First-principles data

CsRbPdS2 (#44), neutral Li in an interstitial position, 35-atom cell, from the pure elements by SevenNet-0 (machine-learned potential) → defect formation energy -0.18 eV
GaAlAs2 (#1), neutral Al vacancy (site 2 of 3), 24-atom cell, from the pure elements by rev-vdW-DF2 (remark: doubtful: it includes the strain energy of another functional's geometry) → defect formation energy 3.47 eV
TiNb4TaC6 (#1), neutral C vacancy (next to 4 Nb and 2 Ta), 36-atom cell, from the pure elements by r2SCAN+SOC (remark: doubtful: it includes the strain energy of another functional's geometry) → defect formation energy 0.38 eV
Ca3Ir4Ge4 (#217), neutral B in an interstitial position, 33-atom cell, from the pure elements by r2SCAN+SOC (remark: doubtful: it includes the strain energy of another functional's geometry) → defect formation energy 0.84 eV
ZrTa2NbN4 (P-6m2), neutral H interstitial, 32-atom cell, from the pure elements by PET-OMAD-S (machine-learned potential) → defect formation energy 0.71 eV
Ti4PdS8 (#119), neutral S vacancy (3-fold site), 26-atom cell, from the pure elements by PET-OMat-S (machine-learned potential) → defect formation energy 1.55 eV
NaHgSe (#12), neutral Na-on-Hg antisite, 24-atom cell, from the pure elements by r2SCAN meta-GGA → defect formation energy -0.19 eV
Zr3NbGa2C2 (#156), neutral Ga vacancy (next to 6 Ga, 3 Nb and 3 Zr), 32-atom cell, from the pure elements by BLYP (remark: doubtful: it includes the strain energy of another functional's geometry) → defect formation energy 2.14 eV
In4Ga4As3Sb5 (#1), neutral Ga vacancy (site 3 of 4), 32-atom cell, from the pure elements by HSE06 hybrid DFT (remark: doubtful: it includes the strain energy of another functional's geometry) → defect formation energy 3.10 eV
Y8PtSe3S4 (R-3m), neutral H interstitial, 32-atom cell, from the pure elements by r2SCAN+SOC (remark: doubtful: it includes the strain energy of another functional's geometry) → defect formation energy -0.24 eV
CaPd2O4 (I41/a), neutral Ca-on-Pd antisite, 28-atom cell, from the pure elements by AM05 (remark: doubtful: it includes the strain energy of another functional's geometry) → defect formation energy -2.99 eV
TaWCr2 (#123), neutral Cr vacancy, 32-atom cell, from the pure elements by HSE06 hybrid DFT (remark: doubtful: it includes the strain energy of another functional's geometry) → defect formation energy 2.16 eV